First-principles data

| Crystal | Case | Method | Remark | a_iso(⁹¹Zr) [MHz] |
|---|---|---|---|---|
| monoclinic zirconium(IV) oxide | F_i-F_O complex, charge -1, spin 1/2, on the O site with 3 Zr at a mean 2.09 Å, about C1 symmetry, nucleus: Zr with 6 O at 2.13 to 2.30 Å and 2 F at 2.31 to 2.52 Å, with the most spin | r2SCAN on HSE06 geometries | hardly checked against measurements for such a metal; much of the isotropic part may be the PAW potential's error; the isotropic part is numerically unsure by about 3 MHz; the orbital term is left out, and may be large; the isotropic part lacks core polarization; in a test radical the isotropic part was over 25% off the all-electron value | 87.0 |